Compound & System & Functional & Remark & Result \\
\hline
MgF2(110) & ligand transfer F* + SiHCl(CH3)2 → Cl* + SiHF(CH3)2, which hands Cl to a top Mg atom (originally bonded to 5 F), 1.58 nm² cell & r2SCAN+rVV10 & the ligand ends on another atom & Cl-Mg distance in the product between the atoms that were meant to bond 3.79 Å \\
clean MgO(100) slab & ligand transfer O* + CCl4 → O-CCl3* + Cl*, which hands Cl to a top Mg atom (originally bonded to 5 O), cell area 1.41 nm² & r2SCAN+rVV10 & the ligand ends on another atom & Cl-Mg distance in the product between the atoms that were meant to bond 3.81 Å; length of the new C-O bond in the product 1.32 Å \\